Calculated properties

- Al$_3$In$_3$S$_2$Se$_4$ (Cm): SevenNet-l3i5+D3(BJ) (machine-learned potential) formation energy from the elements -0.60 eV per atom
- 4H-NbSe2 (P-6m2), sheet, 1 layer: LDA+SOC average DOS within approximately ±0.2 eV of the Fermi level 0.918 states/eV per atom
- CuAgBr$_2$ (P3m1): GGA-PBE bulk modulus B 33 GPa
- TaNb(100) surface (Cmmm), 6.5 Å thick: GGA-PBE (remark: doubtful: it includes the strain energy of another functional's geometry) surface formation energy 2.62 J/m^2